Calculated properties

## ordered Na1.5Li0.5CO3 [Cm]
DFT-PBE results
remark: doubtful: the cell and its end members may not have kept one structure
excess enthalpy over a mechanical mixture of C2/m Na2CO3 and C2/m Li2CO3: 19.91 meV per atom

## NaLi3C2O6 [C2/m]
DFT-r2SCAN results
remark: doubtful: it includes the strain energy of another functional's geometry
excess enthalpy over a mechanical mixture of C2/m Na2CO3 and C2/m Li2CO3: 42.88 meV per atom